Formula; Symmetry; Functional; Bulk modulus B [GPa]
mercury(II) metavanadate (HgV2O6); No. 60; r2SCAN; 125
Ag2 Ge1 Ni1 O4; No. 10; r2SCAN+U; 155
Ho5CuS4; C2/m; r2SCAN; 90
Rb2 Sn2 Te3; No. 15; r2SCAN+rVV10; 18
CdC6O4N2H2; P21/c; r2SCAN+rVV10; 27
Al2 C1 Ti6; No. 164; r2SCAN; 128
Ba7 O32 Sc1 W8; No. 1; PBEsol; 59
YNi4Si; Cmmm; r2SCAN; 169
S2 Ta3; No. 39; r2SCAN; 129
Ag1 Sc2 Zr1; No. 123; r2SCAN; 78
A15 V3Pd; -; r2SCAN; 181
Ag1 La1 Pb1; No. 186; r2SCAN; 63
As23 Ir8 Ru1; No. 6; r2SCAN; 143
Ni8 P1 Si2; No. 12; r2SCAN; 206
Cr8 O48 Sc1 Te8 Y7; No. 2; r2SCAN+U; 163
Cu2 Nb3; No. 139; r2SCAN; 172
Ta5 W11; No. 6; r2SCAN+rVV10; 289
CuCdAlS3; C2221; r2SCAN; 76
LiGaSe2; Pna21; r2SCAN+rVV10; 41
Ga1 Ni1 Sm1; No. 62; r2SCAN; 92
N8 Sc3 Zr5; No. 166; r2SCAN; 244
As4 Ca3 In2; No. 58; r2SCAN+rVV10; 51
Hf2TcAl; P4/mmm; r2SCAN; 154
Er2 Ga3 Pd1; No. 8; PBEsol; 97
C3 Hf4 Sn1; No. 194; PBEsol; 185
Fe1 O32 Y15; No. 8; r2SCAN; 152
Y8Ni3SnF32; C2/m; r2SCAN+U; 66
Dy1 Hf4 N6; No. 12; r2SCAN; 209
Ag1 Ba6 Na23; No. 225; r2SCAN; 9
As1 N1 O1 Th2; No. 156; r2SCAN; 135
Cu1 Pd4 Sb1; No. 65; r2SCAN; 159
BiGaTeO6; P-31c; r2SCAN; 151